When an O atom (bonded to 1 Ga and 2 Zn; 3.36 Å from the defect) at an O vacancy (charge 0; the missing O was bonded to 1 In and 2 Ga; nearest metals In at 1.7 Å, Ga at 1.8 Å, Ga at 2.6 Å, Ga at 3.1 Å and In at 3.8 Å) in amorphous oxide with a metal composition of In:Ga:Zn = 3:2:1 is calculated with r²SCAN (remark: such values missed their lab check; a learned potential made the glass), the nuclear quadrupole coupling constant C_Q of ¹⁷O is -4.68 MHz and the η (EFG) is 0.61.
We ran LAK on r2SCAN geometries on an O atom (bonded to 1 In and 3 Zn; 3.12 Å from the defect) at an O vacancy with one H 2.1 Å away (charge -1; as H on metal; the missing O was bonded to 2 In and 2 Zn; the metals nearest to the vacant site are Zn at 1.7 Å, In at 2.0 Å, Zn at 2.3 Å, In at 2.6 Å and Zn at 2.6 Å) in a-In-Zn-O (cation ratio In:Zn = 1:3) (remark: such values missed their lab check; a learned potential made the glass; it may ionize in a larger cell; metals trap two of the electrons, and in HSE06 such forms are almost never as stable as charge +1; the sign means little, as η is near 1) and found that its nuclear quadrupole coupling constant C_Q of ¹⁷O is 2.32 MHz.
When an O atom (bonded to 4 Zn at 1.86 to 1.97 Å) in a-In-Zn-O (cation ratio In:Zn = 1:5) (pristine structure from quench run 6) is calculated with HSE06 on r2SCAN geometries (remark: such values missed their lab check; a learned potential made the glass), the nuclear quadrupole coupling constant C_Q of ¹⁷O is -2.02 MHz.
When an O atom (bonded to 3 Ga; 3.04 Å from the defect) at an O vacancy holding one H (charge +1; as H on metal; the missing O was bonded to 1 In and 3 Ga; nearest metals Ga at 1.9 Å, Ga at 2.1 Å, Ga at 2.5 Å, In at 2.5 Å and Ga at 3.2 Å) in amorphous oxide with a metal composition of In:Ga:Zn = 1:4:1 is calculated with HSE06 on r2SCAN geometries (remark: such values missed their lab check; a learned potential made the glass), the nuclear quadrupole coupling constant C_Q of ¹⁷O is 6.31 MHz.
We ran r²SCAN on an O atom (bonded to 2 Ga and 1 Zn; 3.56 Å from the defect) at interstitial H (charge -1; as a hydroxyl; nearest metals Ga at 2.4 Å, Zn at 2.5 Å, Zn at 3.1 Å, Ga at 3.1 Å and Zn at 3.2 Å) in a-Ga-Zn-O (cation ratio Ga:Zn = 2:1) (remark: such values missed their lab check; a learned potential made the glass; it may ionize in a larger cell; metals trap two of the electrons) and found that its nuclear quadrupole coupling constant C_Q of ¹⁷O is 5.22 MHz and its η (EFG) is 0.67.
When an O atom (bonded to 2 In and 2 Zn; 3.10 Å from the defect) at an O vacancy (charge 0; the missing O was bonded to 1 In, 1 Ga and 1 Zn; nearest metals In at 1.3 Å, Ga at 1.7 Å, Zn at 3.2 Å, In at 3.4 Å and Zn at 3.5 Å) in amorphous In-Ga-Zn oxide (In:Ga:Zn = 1:2:1) is calculated with LAK on r2SCAN geometries (remark: such values missed their lab check; a learned potential made the glass; includes a lasting rearrangement of the glass), the nuclear quadrupole coupling constant C_Q of ¹⁷O is 1.73 MHz.
When an O atom (bonded to 1 Ga and 2 Zn; 2.69 Å from the defect) at an O vacancy with one H 4.3 Å away (charge +1; as H on metal; the missing O was bonded to 2 In and 1 Ga; the metals nearest to the vacant site are Ga at 1.9 Å, In at 2.4 Å, In at 2.9 Å, Zn at 3.3 Å and Zn at 4.0 Å) in a-InGaZnO4 at a low density of 4.75 g/cm³ is calculated with HSE06 on r2SCAN geometries (remark: such values missed their lab check; a learned potential made the glass), the nuclear quadrupole coupling constant C_Q of ¹⁷O is -4.30 MHz.
When an O atom (bonded to 3 Ga and 1 Zn; to 3 Ga without the defect; 3.24 Å from the defect) at interstitial H (charge -1; as a hydroxyl; nearest metals Zn at 2.5 Å, Ga at 2.5 Å, Ga at 2.6 Å, Ga at 2.6 Å and Ga at 2.8 Å) in a-Ga-Zn-O (cation ratio Ga:Zn = 5:1) is calculated with r²SCAN (remark: such values missed their lab check; a learned potential made the glass; metals trap two of the electrons), the nuclear quadrupole coupling constant C_Q of ¹⁷O is 3.69 MHz and the η (EFG) is 0.42.
We ran r²SCAN on an O atom (bonded to 2 In and 2 Zn; 2.69 Å from the defect) at an O vacancy (charge +2; the missing O was bonded to 1 In and 3 Zn; nearest metals Zn at 2.3 Å, In at 2.4 Å, Zn at 2.8 Å, Zn at 2.9 Å and Zn at 3.0 Å) in a-In-Zn-O (cation ratio In:Zn = 1:2) (remark: such values missed their lab check; a learned potential made the glass) and found that its nuclear quadrupole coupling constant C_Q of ¹⁷O is -2.73 MHz and its η (EFG) is 0.47.
We ran HSE06 on r2SCAN geometries on an O atom (bonded to 3 Ga; 2.05 Å from the defect) at an O vacancy with two H 3.9 and 4.1 Å away (charge 0; as two H on metals; the missing O was bonded to 3 Ga; the metals nearest to the vacant site are Ga at 2.1 Å, Ga at 2.1 Å, Ga at 2.8 Å, Ga at 2.9 Å and Ga at 2.9 Å) in a-In-Ga-O (cation ratio In:Ga = 1:5) (remark: such values missed their lab check; a learned potential made the glass; includes a lasting rearrangement of the glass) and found that its nuclear quadrupole coupling constant C_Q of ¹⁷O is 6.52 MHz.
When an O atom (bonded to 1 In, 1 Ga and 1 Zn at 1.80 to 2.07 Å) in amorphous oxide with a metal composition of In:Ga:Zn = 5:1:6 (pristine structure from quench run 7) is calculated with r²SCAN (remark: such values missed their lab check; a learned potential made the glass), the nuclear quadrupole coupling constant C_Q of ¹⁷O is 4.95 MHz and the η (EFG) is 0.66.
When an O atom (bonded to 3 Ga; 3.38 Å from the defect) at interstitial H (charge -1; as H on metal; nearest metals Ga at 1.6 Å, Ga at 1.9 Å, Ga at 2.9 Å, Ga at 3.0 Å and Ga at 3.4 Å) in amorphous Ga2O3 is calculated with r²SCAN (remark: such values missed their lab check; a learned potential made the glass; usually not the lowest form at this charge; includes a lasting rearrangement of the glass), the nuclear quadrupole coupling constant C_Q of ¹⁷O is 6.22 MHz and the η (EFG) is 0.28.
We ran r²SCAN on an O atom (bonded to 2 Ga and 1 Zn at 1.83 to 1.92 Å) (the lower in coupling of 2 such) in amorphous oxide with a metal composition of In:Ga:Zn = 1:3:2 (pristine structure from quench run 8) (remark: such values missed their lab check; a learned potential made the glass) and found that its nuclear quadrupole coupling constant C_Q of ¹⁷O is 5.47 MHz and its η (EFG) is 0.50.
We ran r²SCAN on an O atom (bonded to 3 In at 2.10 to 2.18 Å) in a-In-Zn-O (cation ratio In:Zn = 2:1) (pristine structure from quench run 8) (remark: such values missed their lab check; a learned potential made the glass) and found that its nuclear quadrupole coupling constant C_Q of ¹⁷O is 4.35 MHz and its η (EFG) is 0.23.
We ran HSE06 on r2SCAN geometries on an O atom (bonded to 3 In; to 3 In and 1 Zn without the defect; 2.28 Å from the defect) at an O vacancy (charge +2; the missing O was bonded to 3 In; nearest metals In at 2.3 Å, In at 2.4 Å, In at 2.8 Å, In at 3.6 Å and In at 3.6 Å) in amorphous oxide with a metal composition of In:Ga:Zn = 4:1:1 (remark: such values missed their lab check; a learned potential made the glass; includes a lasting rearrangement of the glass) and found that its nuclear quadrupole coupling constant C_Q of ¹⁷O is 4.79 MHz.
When an O atom (bonded to 3 In and 2 Zn at 2.09 to 2.32 Å) in amorphous In-Zn oxide (In:Zn = 1:1) (defect-free, quenched sample 6) is calculated with r²SCAN (remark: such values missed their lab check; a learned potential made the glass), the nuclear quadrupole coupling constant C_Q of ¹⁷O is 1.02 MHz and the η (EFG) is 0.82.
When an O atom (bonded to 1 Ga and 2 Zn; 3.28 Å from the defect) at an O vacancy holding one H (charge +1; as H on metal; the missing O was bonded to 1 Ga and 3 Zn; nearest metals Zn at 1.9 Å, Zn at 1.9 Å, Ga at 2.0 Å, Zn at 2.4 Å and Zn at 3.7 Å) in a-Ga-Zn-O (cation ratio Ga:Zn = 1:1) is calculated with LAK on r2SCAN geometries (remark: such values missed their lab check; a learned potential made the glass), the nuclear quadrupole coupling constant C_Q of ¹⁷O is 2.47 MHz.
When an O atom (bonded to 1 In and 2 Ga at 1.81 to 2.28 Å) (the lower in coupling of 2 such) in a-In-Ga-O (cation ratio In:Ga = 1:2) (pristine structure from quench run 8) is calculated with HSE06 on r2SCAN geometries (remark: such values missed their lab check; a learned potential made the glass), the nuclear quadrupole coupling constant C_Q of ¹⁷O is 4.95 MHz.
We ran HSE06 on r2SCAN geometries on an O atom (bonded to 1 In and 2 Zn at 1.93 to 2.05 Å) in amorphous oxide with a metal composition of In:Ga:Zn = 2:1:3 (pristine structure from quench run 4) (remark: such values missed their lab check; a learned potential made the glass) and found that its nuclear quadrupole coupling constant C_Q of ¹⁷O is 5.22 MHz.
We ran HSE06 on r2SCAN geometries on an O atom (bonded to 2 In and 1 Ga at 1.90 to 2.17 Å) in amorphous oxide with a metal composition of In:Ga:Zn = 10:1:1 (pristine structure from quench run 7) (remark: such values missed their lab check; a learned potential made the glass) and found that its nuclear quadrupole coupling constant C_Q of ¹⁷O is 5.20 MHz.
When an O atom (bonded to 3 In; 3.63 Å from the defect) at an O vacancy holding two H (charge +2; as one H on metal and a hydroxyl; the missing O was bonded to 2 In and 1 Zn; nearest metals Zn at 1.9 Å, In at 2.3 Å, In at 2.5 Å, Zn at 2.7 Å and In at 3.4 Å) in amorphous In-Zn oxide (In:Zn = 5:1) is calculated with HSE06 on r2SCAN geometries (remark: such values missed their lab check; a learned potential made the glass), the nuclear quadrupole coupling constant C_Q of ¹⁷O is 2.66 MHz.
When an O atom (bonded to 3 In; 2.84 Å from the defect) at interstitial H (charge -1; as H on metal; nearest metals In at 1.8 Å, In at 1.9 Å, In at 2.9 Å, In at 3.2 Å and In at 3.3 Å) in a-In-Ga-O (cation ratio In:Ga = 3:1) is calculated with LAK on r2SCAN geometries (remark: such values missed their lab check; a learned potential made the glass; usually not the lowest form at this charge), the nuclear quadrupole coupling constant C_Q of ¹⁷O is 6.16 MHz.
When an O atom (bonded to 1 In and 2 Ga; 3.21 Å from the defect) at an O vacancy with one H 3.0 Å away (charge -1; as H on metal; the missing O was bonded to 2 Ga and 1 Zn; the metals nearest to the vacant site are Zn at 1.8 Å, In at 2.0 Å, In at 2.5 Å, Ga at 3.3 Å and Ga at 3.5 Å) in amorphous oxide with a metal composition of In:Ga:Zn = 2:3:1 is calculated with LAK on r2SCAN geometries (remark: such values missed their lab check; a learned potential made the glass; metals trap two of the electrons, and in HSE06 such forms are almost never as stable as charge +1; includes a lasting rearrangement of the glass), the nuclear quadrupole coupling constant C_Q of ¹⁷O is 4.10 MHz.
We ran r²SCAN on an O atom (bonded to 1 Ga and 2 Zn; 3.47 Å from the defect) at an O vacancy (charge +2; the missing O was bonded to 4 Zn; nearest metals Zn at 2.1 Å, Zn at 2.6 Å, Zn at 2.7 Å, Zn at 2.8 Å and Zn at 3.4 Å) in amorphous Ga-Zn oxide (Ga:Zn = 1:5) (remark: such values missed their lab check; a learned potential made the glass) and found that its nuclear quadrupole coupling constant C_Q of ¹⁷O is 5.07 MHz and its η (EFG) is 0.21.